a-InGaZnO4 (low density, 5.53 g/cc), O atom (bonded to 3 In and 1 Ga; 2.72 Å from the defect) at an O vacancy (charge +2; the missing O was bonded to 2 Ga and 3 Zn; nearest metals Zn at 2.1 Å, Ga at 2.2 Å, Zn at 2.4 Å, Zn at 2.4 Å and Ga at 2.8 Å) | LAK on r2SCAN geometries (remark: such values missed their lab check; a learned potential made the glass; includes a lasting rearrangement of the glass) | ¹⁷O quadrupole coupling constant (C_Q): -2.84 MHz